Task: estimate the PBEsol result for the (012) surface plane of LiFe₂Mo₃N₆ (space group Cmcm).
Answer: electron work function 4.21 eV

Task: estimate the r²SCAN result for the (011) surface plane of NbNiSi (space group Cmcm).
Answer: electron work function 4.11 eV

Task: estimate the r²SCAN result for the (401) surface plane of W₂Ga₂Al₂Si (space group C2/m).
Answer: electron work function 4.40 eV

Task: estimate the r²SCAN+rVV10 result for the (100) surface plane of AsTe₃ (space group Ia3̄d).
Answer: electron work function 4.92 eV

Q: What does r²SCAN give for the (112̄0) surface plane of ScTi₄Mn₂ (space group R3̄m)?
A: The electron work function is 4.14 eV.

Task: estimate the r²SCAN result for the (101̄4) surface plane of rhombohedral LaNiO₃.
Answer: electron work function 5.64 eV

Task: estimate the r²SCAN result for the (0001) surface plane of Co₅Ni (space group P3̄m1).
Answer: electron work function 4.40 eV

Q: What does r²SCAN give for the (100) surface plane of Fe₂MnSn (space group Cmcm)?
A: The electron work function is 4.18 eV.

Q: What does r²SCAN give for the (110) surface plane of LaThCo₄B₄ (space group F222) (spin-unpolarized)?
A: The electron work function is 3.78 eV.

Q: What does r²SCAN give for the (112) surface plane of MnRhB (space group Pnma)?
A: The electron work function is 4.57 eV.

Task: estimate the r²SCAN result for the (211) surface plane of ScAu₂Zn (space group Fm3̄m).
Answer: electron work function 4.01 eV

Q: What does r²SCAN give for the (110) surface plane of Mn₂RhO₆ (space group P4₂/mnm)?
A: The electron work function is 6.86 eV.